DFT results

We ran r²SCAN on Ca3Zn2 (space group P4/mbm, #127) and found that its density ρ is 2.91 g/cm3, its decomposition energy ΔE_d (compound minus competing phases) is 3 meV per atom, its cohesive energy is 2.04 eV per atom and its DOS at the Fermi level is 0.71 per eV per atom.